Calculated properties

compound & symmetry & theory & result \\
\hline
intermetallic WPdAu & Pnma, #62 & r2SCAN & E_form 0.20 eV/atom \\
NaBeSb & P63/mmc & r2SCAN+rVV10 & E_form -0.29 eV/atom \\
Ge₅Te₄I₂ & C2, #5 & vdW-DF-cx & computed E_g 0.73 eV \\
SnGeF4 & P21 & HSE06 & computed lowest direct bandgap 5.24 eV \\